compound & system & method & remark & Mo–H bond length [Å] & shortest Mo–Mo bond length [Å] & d_max(Mo–Mo) [Å] \\
\hline
clean (110) surface of molybdenum & surface Mo atom (bonded to H and 10 Mo; level with the adsorbate-free surface's top heavy atom; one of 4 alike) beside reacted C2H4 (split into C2H2 (on Mo) and 2 × H (on Mo)), coverage = 0.89/nm2 & r2SCAN+rVV10 & other products may be lower & 2.06 & 2.63 & 3.18 \\